With r²SCAN, we obtain for molybdenum (No. 229) (under a constant hydrostatic pressure of 4 GPa, in shear on (112) along [-1-11], other stresses relaxed, stress and strain counted from the hydrostatic state) a bond length d of the most stretched Mo–Mo pair at a shear strain of 0% of 3.136 angstrom, a bond length d of the most stretched Mo–Mo pair at a shear strain of 1.4% of 3.154 angstrom, a bond length d of the most stretched Mo–Mo pair at a shear strain of 3.5% of 3.182 angstrom, a bond length d of the most stretched Mo–Mo pair at a shear strain of 7% of 3.232 angstrom, a bond length d of the most stretched Mo–Mo pair at a shear strain of 10.5% of 3.286 angstrom and a bond length d of the most stretched Mo–Mo pair at a shear strain of 14% of 3.342 angstrom.